Computed values

Formula; Case; Functional; Remark; Result
unpassivated Si(100) surface, p(2×2) reconstruction with buckled dimers; "etch step (*Si)2(*SiF)SiF → the surface without it + SiF2(g) (SiF2 leaving, with its neighbour's F; once the site has reacted with 1 F2), simulation cell with a 1.18 nm² cross-section parallel to the surface"; r2SCAN+rVV10; "for the first to leave a perfect terrace; other bonds change too"; ΔZPE of reaction with the products at infinite separation -0.14 eV
otherwise Cl-covered Si(001)-2×1 with rebonded SB steps; reaction Br* + H* → HBr(g) (recombinative desorption) at two neighbouring rebonded atoms at a step's foot (Si-Br and Ge-H), 4.73 nm² cell; r2SCAN+rVV10; -; ΔZPE of reaction (to separated products) -0.08 eV